Computed values

formula  case  theory  remark  N 1s BE (vs. E_vac of the adsorbate-free surface, one-point calibration to experiment) [eV]  ΔBE(N 1s) vs. the substrate peak [eV]  N 1s initial-state shift vs. the substrate line [eV]  final-state relaxation term in BE(N 1s) − BE(substrate N 1s) [eV]
non-crystalline Si3N4 functionalized with NH2 at 4.3 groups/nm² and NH at 4.3 groups/nm²  N atom (in a molecule with no bond to the surface; bonded to H and 2 Si) of intact adsorbed SiMe3(NHSiMe3), coverage 0.86 per nm²  r2SCAN ΔSCF on r2SCAN+rVV10 geometries  its lab check passed, but had no case like this; one small patch, and a learned potential made the glass; the surface is metastable, as it has a lower form  401.46  0.44  -0.07  0.51